Calculated properties

As measured, SiC (P63mc) has a formation enthalpy of -65.2 kJ/mol, or -0.338 eV/atom (6H, 298 K). We ran GGA-PBEsol on 6H-SiC in P6₃mc, No. 186 (P63mc symmetry prior to optimization) and found that its formation enthalpy is -0.27 eV per atom.

We ran PET-OMAD-S (machine-learned potential) on Pb₇STe₆ in R-3m, No. 166 (remark: without LO-TO splitting) and found that its maximum zone-center phonon frequency (no LO-TO splitting) is 181 cm⁻¹.

When MgMnSe2 in P-4m2 (+2% biaxial strain in the (001) plane, other dimensions held) is calculated with GGA-PBEsol, the average nearest-neighbor distance is 2.562 Å, the minimum first-shell distance around Mn is 2.547 Å and the maximum first-shell bond length around manganese is 2.547 Å.

We ran r²SCAN on PuO in R-3m, No. 166 and found that its maximum atom-resolved spin moment is 5.012 Bohr magnetons.